First-principles data

amorphous InGaZnO_x (In/Ga/Zn molar ratio 10/1/1), In atom (bonded to 6 O; 3.89 Å from the defect) at an O vacancy (charge +2; the missing O was bonded to 2 In and 1 Zn; nearest metals In at 2.1 Å, Zn at 2.2 Å, In at 2.6 Å, In at 3.3 Å and In at 3.4 Å) | HSE06 on r²SCAN geometries (remark: such values missed their lab check, which had only other elements; a learned potential made the glass) | ¹¹⁵In NMR quadrupolar coupling parameter C_Q 242 MHz
amorphous InGaZnO_x (In/Ga/Zn molar ratio 4/1/1), In atom (bonded to 5 O; 3.77 Å from the defect) at an O vacancy holding two H (charge +2; as one H on metal and a hydroxyl; the missing O was bonded to 2 In, 1 Ga and 1 Zn; nearest metals In at 1.6 Å, Ga at 2.4 Å, In at 2.5 Å, Zn at 2.8 Å and In at 3.7 Å) | DFT-r2SCAN (remark: such values missed their lab check, which had only other elements; a learned potential made the glass) | ¹¹⁵In NMR quadrupolar coupling parameter C_Q -229 MHz | electric-field-gradient (EFG) asymmetry η 0.76